First-principles data

Q: What does rev-vdW-DF2//r²SCAN+rVV10 give for the reaction Hf(CH3COO)4* + 4 H* (on O) → Hf vacancy holding 4 H + Hf(CH3COO)4(g) at a top Hf atom (originally bonded to 6 O) on bare m-HfO2(-111) surface (1.31 nm² surface cell) (remark: not checked against measurements; a state may be metastable; crowded by its periodic images; the last uptake includes an O atom's return to its site)?
A: The energy to desorb the etch product is 4.81 eV.

Task: estimate the B2GP-PLYP-D3(BJ)//ωB97X-D3(BJ) result for the electron-impact fragmentation of GaH2(NH3) gas into the anion GaH2⁻ and the cation NH3⁺ (remark: not checked against measurements).
Answer: thermodynamic threshold (T = 0 K) 9.67 eV

Task: estimate the ωB97X-D3(BJ) result for gaseous Si2 (name: disilicon).
Answer: zero-point vibrational energy 0.035 eV and ωe 568 1/cm

Q: What does r²SCAN+rVV10 give for Sb-doped rocksalt GaN with 8.33% of the cation sites substituted (cell and ions relaxed to zero stress, single Ga44Sb4N48 SQS cell) (remark: the same calculation in HSE06 missed its lab check; a structure has almost no gap, so the k-mesh may be too coarse)?
A: The calculated band-gap energy (counting any defect levels) is 0.03 eV.

Q: What does r²SCAN+rVV10 give for an N atom (in C4H10NSi; bonded to 2 C and Si) of reacted SiH3(NEt2) (split into C4H10NSi (on Ir) and 3 × H (on Ir)) on bare Ir(111) surface (surface coverage 0.98 nm⁻²) (remark: other products may be lower)?
A: The smallest bonded N–C distance is 1.46 angstrom, the d_max(N–C) is 1.47 angstrom, the d(N–Si) is 1.69 angstrom and the perpendicular height above the outermost heavy atom of the adsorbate-free substrate is 3.5 angstrom.

Task: estimate the transition-state theory on r²SCAN+rVV10 result for the reaction [C2H6N]* + HfCpCl3 → Cl* + [C2H6N]Hf(C5H5)Cl2 (HfCpCl3 = trichloro(cyclopentadienyl)hafnium) at a full inhibitor layer of bis(dimethylamino)dimethylsilane (bound by SiMe2(NMe2)2 → SiC4H12N* + C2H6N*; 1.3 per nm²) on pristine W(110) (in-plane cell area 1.48 nm², pressure of the gas 10 Pa) (remark: not checked against measurements; a higher saddle may lie on the way; from a constrained structure, not a true saddle; the top may be a constrained point on the way into the layer; with estimated vibrations).
Answer: log10 of the prefactor of the reaction from the adsorbed state in s⁻¹ at 250 °C 12.2 and log10 k_fwd (k_fwd in s⁻¹, adsorbed reactant) at 250 °C -6.2

Q: What does rev-vdW-DF2//r²SCAN+rVV10 give for the reaction [C6H6N]* + HfCl4 → Cl* + [C6H6N]HfCl3 at a full inhibitor layer of aniline (bound by aniline → C6H6N* + ½ H2; 4.5 per nm²) on TiN(100) (clean surface) (1.78 nm² supercell) (remark: not checked against measurements; in the adsorbed product the ligand only bridges to the surface; other bonds change too)?
A: The adsorbed-product state energy with respect to the isolated reactants is 0.68 eV.

Task: estimate the HISS result for H interstitial near the Si4O5N2–Si(001) interface (Δz = 8.2 Å into Si from interface 2, 2 Si bonded in the +1 state, 1 Si in the -1 state) (remark: one site in one model; the same calculation in HSE06 missed its lab check).
Answer: disproportionation energy U_eff for 2 D^q → D^(q+1) + D^(q−1), q = 0 -0.12 eV